{"formula": "InAl4Sb5", "sg": "I-4, tetragonal", "xc": "PBEsol", "remark": "doubtful", "average electron effective mass [m₀]": 0.16}
{"formula": "SrLu2S2H4", "sg": "I4/mmm, tetragonal", "case": "+1% uniaxial strain along [100], other dimensions held", "xc": "HSE06", "calculated minimum direct band gap [eV]": 2.750, "ΔE vs. the undeformed cell [meV per atom]": 0.727, "uniaxial stress σ (positive in tension) [GPa]": 1.577}
{"formula": "titania-II", "sg": "Pbcn, orthorhombic", "case": "-1.2% uniaxial strain along [010]", "xc": "r²SCAN", "maximum distance from Ti to its first-shell neighbors [Å]": 2.083, "mean transverse strain ε_trans [%]": 0.357}
{"formula": "Sn4PbGeSi2", "sg": "Cm", "case": "+3% biaxial strain in the (001) plane", "xc": "PBEsol", "remark": "without LO-TO splitting", "maximum zone-center phonon frequency (no LO-TO splitting) [cm-1]": 331}
{"formula": "Ta2Cu3IrAl2", "sg": "P4mm, tetragonal", "xc": "PBEsol", "wavenumber of the lowest-lying optical phonon at the Brillouin zone centre (negative if imaginary) [cm-1]": 67.14, "300 K lattice-scattering resistivity in the basal plane [uOhm cm]": 17.19, "phonon resistivity ρph parallel to c at T = 300 K [uOhm cm]": 44.35, "electron-phonon coupling constant λ": 0.475, "mean free path of electrons at 300 K [nm]": 6.885}
{"formula": "ScZr3", "sg": "Pmm2, orthorhombic", "xc": "MACE-MPA-0 (machine-learned potential)", "bulk modulus K [GPa]": 80}
{"formula": "HfV3P2", "sg": "I4mm, tetragonal", "case": "+1.5% biaxial strain in the (110) plane", "xc": "PBEsol", "remark": "without LO-TO splitting", "maximum zone-center phonon frequency (no LO-TO splitting) [cm-1]": 404}
{"formula": "MgB2SeS3", "sg": "Cm, monoclinic", "case": "+2.25% biaxial strain in the (100) plane", "xc": "HSE06", "calculated band gap Eg [eV]": 2.79}
{"formula": "NiCuAl", "sg": "Imm2, orthorhombic", "xc": "PBEsol", "wavenumber of the lowest-lying optical phonon at the Brillouin zone centre (negative if imaginary) [cm-1]": 180.2, "electron-phonon coupling constant λ": 0.285, "mean free path of electrons at 300 K [nm]": 11.46}
{"formula": "Cs2PbCl2At2", "sg": "I4/mmm, tetragonal", "case": "-1% uniaxial strain along [110]", "xc": "PET-MAD-S 1.6 (machine-learned potential)", "average volume per atom [Å^3/atom]": 45.5}
{"formula": "Mg3RhGa2", "sg": "Immm, orthorhombic", "xc": "HSE06", "remark": "doubtful: it relaxed to a cell whose proportions differ from the given one's by over 8%", "calculated band gap Eg [eV]": 0.00}
{"formula": "MoGaO4", "sg": "I4_1md, tetragonal", "xc": "r²SCAN", "maximum spin magnetic moment on a single atom [Bohr magnetons]": 0.612}